Calculated properties

Formula; System; Theory; Remark; Result
fluorinated monoclinic HfO2(001) with 7.6 × 10¹⁴ bridging F atoms/cm²; "surface Hf atom (bonded to 4 O and 2 F, and to O of the adsorbate; 1.0 Å below the adsorbate-free surface's top heavy atom) beside intact adsorbed HCOOH, 0.95 nm⁻² coverage"; r²SCAN ΔSCF on r²SCAN+rVV10 geometries; "its lab check passed, but had no case like this; one of several forms of this termination; the surface is metastable, as it has a lower form; less sure for a transition metal in a compound"; "ΔBE(Hf 4f7/2) vs. the substrate peak 0.34 eV; initial-state contribution to the Hf 4f7/2 core-level shift relative to the substrate peak 0.04 eV; final-state (screening) contribution to the Hf 4f7/2 binding energy shift from the substrate line 0.30 eV"
OH-terminated α-cristobalite SiO2(101) with 4.9 single Si-OH groups per nm²; "band of the bend of OH bonded to B (mixed with the Si-O stretch of O bonded to B and Si; B-O stretch of O bonded to B and Si; the highest in wavenumber of 3 such; one mode per cell) at the reacting site before the step B-O-H* + Hf(NMe2)4 → B-O-Hf(NMe2)3* + HNMe2 (earlier: BCl3 binds at O-H and loses Cl as HCl, then H2O replaces the grafted group's Cl with OH, releasing HCl (twice)), in-plane cell area of 1.6 nm²"; r²SCAN+rVV10; -; fraction of the band's vibrational character from the assigned motion 38 %